Task: estimate the RPBE-D3//r2SCAN+rVV10 result for Ti(OiPr)4 adsorbed on bare MgO(100) (coverage 0.57 per nm², intact) (remark: not checked against measurements).
Answer: adsorption energy (negative if bound) -2.45 eV

Q: What does HSE06 (partly with r2SCAN force constants) + T-matrix and Boltzmann transport give for a Mg dopant on a C site in 3C-CSi (uncharged defect, magnesium relaxed away from the ideal site, effectively an interstitial with an adjacent vacancy) (remark: the same calculation in r2SCAN missed its lab check; may not be converged in the phonon mesh; from a small supercell, whose images affect the defect strongly)?
A: The threshold defect concentration (lowering the lattice thermal conductivity at 300 K by 10%) is 1.9e+18 cm⁻³ and the threshold defect concentration (lowering the lattice thermal conductivity at 300 K by 50%) is 3.3e+19 cm⁻³.

Q: What does PBE0-D3(BJ)//ωB97X-D3(BJ) give for Rh(Me-amd)(CO)₂ + PH₃ → RhH(Me-amd)(PH₂)(CO)₂ (oxidative addition, gas phase) (Me-amd: N,N'-dimethylacetamidinate) (remark: the same calculation in ωB97M-V missed its lab check on activation energies)?
A: The activation enthalpy at 298 K (from separated reactants, singlet path) is 54.4 kJ/mol.

Q: What does DFT-r2SCAN give for a Ga atom (bonded to 4 O; to 5 O without the defect; 2.21 Å from the defect) at an O vacancy holding one H (charge -1; as H on metal; the missing O was bonded to 3 Ga; nearest metals Ga at 1.9 Å, Ga at 2.0 Å, Ga at 2.2 Å, Ga at 3.0 Å and Ga at 3.2 Å) in Ga₂O₃ in the amorphous state (remark: not checked against measurements; a learned potential made the glass; metals trap two of the electrons; without the cell's charged background, about 0.2 eV higher per unit of positive charge; with the core hole its sign may differ)?
A: The initial-state Ga 1s binding-energy shift (relative to its element's mean in the defect-free film) is -0.06 eV and the initial-state Ga 1s binding-energy shift (relative to the same atom without the defect) is 0.58 eV.